Simulation summary

Q: What does ωB97X-D3(BJ) give for the transition structure for formation of SiF(CH3)3 and Al(CH3)2F via gas-phase ligand exchange of SiF2(CH3)2 with Al(CH3)3 (singlet pathway)?
A: The Si-F distance (breaking bond) is 1.79 Å, the Si-F Mayer bond order (breaking bond) is 0.62, the Al-C distance (breaking bond) is 2.04 Å, the Al-C Mayer bond order (breaking bond) is 0.75, the Si-C distance (forming bond) is 2.45 Å and the Si-C Mayer bond order (forming bond) is 0.41.

Q: What does ωB97X-D3(BJ) give for the gas-phase reaction of SiF4 and Si(CH3)3(N(CH3)2) yielding SiF3N(CH3)2 and SiF(CH3)3?
A: The Si-F distance (reacting bond in the first reactant) is 1.57 Å, the Si-F Mayer bond order (reacting bond in the first reactant) is 1.20, the Hirshfeld charge on the Si in the first reactant is 0.69 e, the Si-N distance (reacting bond in the second reactant) is 1.74 Å, the Si-N Mayer bond order (reacting bond in the second reactant) is 1.07 and the Hirshfeld charge on the Si in the second reactant is 0.41 e.